With DFT-r2SCAN, we obtain for neutral Cd_Al in ZnCdAl4O8 in F-43m, cubic (28-atom cell, μ_i = μ_i(pure element)) (remark: doubtful: it includes the strain energy of another functional's geometry) a formation energy of 7.7 eV.